Simulation summary

The vacancy–C complex (V_Si–C_Si) in Si (silicon) (charge -2, C1 but nearly Cs symmetry, local vibrational mode: the highest of 2) was studied in r2SCAN (remark: the ground state's spin is unsure), where its isotope shift of the harmonic wavenumber (¹³C in place of ¹²C at the defect's C) equals -24.7 cm-1.